Calculated properties

cubic AlCuPt (F-43m, no. 216), (110) slab, 6.1 Å film; vdW-DF-cx (remark: doubtful: it includes the strain energy of another functional's geometry); surface energy per unit area: 1.46 J/m^2